We ran ωB97M-V/SMD//B3LYP-D4 with no outer waters on aqueous NH2O⁻ (singlet; ligand, in any protonation state: hydroxylamine) and found that its intrinsic atomic orbital charge on the most negative donor atom is -1 e and its intrinsic atomic orbital charge on the most positive H is 0.267 e.
We ran rev-vdW-DF2 on the reaction cyclo[CH2CH2CH2CH2CH2CH]* → cyclo[CH2CH2CH2CH2CHCH]* + H* on Si-terminated TiSi(210) (axes b < c < a) (remark: this method missed its lab check) and found that its activation barrier from the adsorbed reactant is 0.80 eV.
We ran PBEsol on rescaled r²SCAN geometries on H bound to the Zr vacancy in cubic zirconium(III) nitride [Fm-3m, no. 225] (H next to 1 N) (remark: not checked against measurements) and found that its binding energy of interstitial H to the vacancy (positive if they attract, without zero-point energy) is 0.90 eV and its binding energy of interstitial H to the vacancy (positive if they attract, with zero-point energy from r2SCAN) is 0.88 eV.
We ran r2SCAN on a complex of a substitutional nitrogen impurity at the sulfur site and an interstitial hydrogen atom in 2H-molybdenum(IV) sulfide (2H polytype, at the measured lattice, charge 0, C3v symmetry, local vibrational mode: the 3rd highest of 5) and found that its isotope shift of the harmonic wavenumber (D in place of the defect's H) is -17.9 cm-1, its harmonic H/D wavenumber ratio (D in place of the defect's H) is 1.030 and its isotope shift of the harmonic wavenumber (¹⁵N in place of ¹⁴N at the defect's N) is -16.8 cm-1.
When Pt single atom on suspended monolayer h-BN with a single V_B defect is calculated with r²SCAN+rVV10 (remark: not checked against measurements; leaving the opening costs more), the barrier to pass through the sheet from where it lands is 1.33 eV.
When the gas-phase reaction Al(EtCp) → AlH + cyclo[C(CHCH3)CHCHCHCH] is calculated with RPBE//PBE0-D3(BJ) (remark: the same calculation in ωB97M-V missed its lab check on main-group barriers; the saddle lies below the separated products), the activation enthalpy at 298 K (one step) is 185.5 kJ/mol.
We ran PBE0-D3(BJ)//ωB97X-D3(BJ) on gaseous MoCpCl(CO)2 (name: dicarbonylchloro(cyclopentadienyl)molybdenum) (remark: a ground state's spin is unsure) and found that its electronic energy of the triplet relative to the singlet is 0.07 eV.
We ran HSE06 on Al0.75Sc0.25N (wurtzite), O content 12.5% of anion sites, compensating cation vacancies 4.17% of cation sites (stress-free, one quasi-random Al34Sc12N42O6 cell) and found that its static permittivity perpendicular to c (at fixed strain) is 8.56 and its static permittivity along c (at fixed strain) is 11.48.
We ran RPBE ΔSCF on r²SCAN+rVV10 geometries on a C atom (bonded to N and 2 C, and to Ir of the surface; one of 2 alike) of intact adsorbed benzotriazole on bare (111)-oriented iridium surface (coverage 0.98 per nm²) (remark: not checked against measurements) and found that its core-level C 1s binding-energy shift (relative to C bonded to N and 2 C in gaseous benzotriazole, 1.38, 1.40 and 1.41 Å from its heavy neighbours, after adding the adsorbate-free surface's work function) is -0.40 eV.
When hexagonal PtPb ((0001) top surface, current along [11-20], single crystal with fully diffuse surfaces) is calculated with r²SCAN + a Boltzmann size-effect model (remark: not checked against measurements; its bulk resistivity comes from a calculation that missed its lab check), the square-wire resistivity at 295 K (5 nm wide) is 31.3 μΩ cm, the square-wire resistivity at 295 K (10 nm wide) is 22.3 μΩ cm and the square-wire resistivity at 295 K (20 nm wide) is 17.8 μΩ cm.
We ran PBE0-D3(BJ) on gaseous ZnH(SH) and found that its Zn-H distance (centre to ligand) is 1.514 Å, its Zn-S distance (centre to ligand) is 2.155 Å, its intrinsic atomic orbital charge on the central Zn is 1.11 e and its Bader charge on the central Zn is 0.79 e.
We ran r2SCAN on phosphorus segregated at the Mo(110)∥Si-terminated 3C-SiC(111) coincidence interface (most stable site, one solute atom per 0.84 nm², matched at 6:5 surface cells, rotated by 19.5°, SiC strained by 2.3% and 0.2%) (remark: an idealized interface, with no sites tried inside the SiC) and found that its shortest P-Mo distance from the solute is 2.33 Å, its Bader charge of the P solute is -1.10 e, its Hirshfeld magnetic moment of the P solute is 0.00 μB and its Voronoi volume of the P solute is 14.3 Å³.